Calculated properties

| Compound | Symmetry | Case | Theory | Calculated band gap [eV] | experiment |
|---|---|---|---|---|---|
| O5PbW | Pc, no. 7 | - | HSE06@PBE | 1.33 | - |
| Al5B2P7 | Imm2, no. 44 | (001) in-plane biaxial strain of +3% | mBJ | 1.59 | - |
| GeSi5N8 | Pm | -0.75% biaxial strain in the (001) plane | r²SCAN | 4.52 | - |
| Pb2ZrTiO6 | Pmm2 | - | HSE | 3.44 | - |
| MoO6W | Pm, no. 6 | uniaxially strained by +2.4% along [010], zero transverse strain | rVV10 | 1.32 | - |
| Ga | I-43d | - | rSCAN | 0.00 | Ga (phase not stated): band gap 0 eV (a metal, no gap) |
| NbSiC2 | R3m | +1.8% shear strain between [11-20] and [1-100] | GGA-PBE | 0.00 | - |
| SrSi2 | P4132 | -4.5% biaxial strain in the (111) plane, other dimensions held | LDA | 0.00 | unstrained SrSi2 (SrSi2 type, P4332): band gap 0.04 eV (thermal gap from carrier density at 180-300 K, Hall carrier density) |